formula & space group & case & functional & result \\
\hline
hexagonal AlScCO & No. 186 & temperature: 300, mass of: O, mass: 160.0 & Boltzmann equation in r2SCAN, with O's mass set to 160 & share of the lattice thermal conductivity that is tunnelling between modes at 300 K by the Boltzmann equation in r2SCAN, with one element's mass changed 0.78 %; share of the heat-carrying phonons' scattering that is by four-phonon collisions at 300 K by the Boltzmann equation in r2SCAN, with one element's mass changed 3.0 %; free path beyond which half of the heat is carried at 300 K by the Boltzmann equation in r2SCAN, with one element's mass changed 106.9 nm; lattice thermal conductivity along a at 300 K by the Boltzmann equation in r2SCAN, with one element's mass changed 15.78 W/(m K); lattice thermal conductivity along b at 300 K by the Boltzmann equation in r2SCAN, with one element's mass changed 15.78 W/(m K); lattice thermal conductivity along c at 300 K by the Boltzmann equation in r2SCAN, with one element's mass changed 16.35 W/(m K) \\
monoclinic Te₂O₅ & No. 4 & - & strained cells' levels (r2SCAN, without spin-orbit coupling) & electrons' deformation potential 5.2 eV \\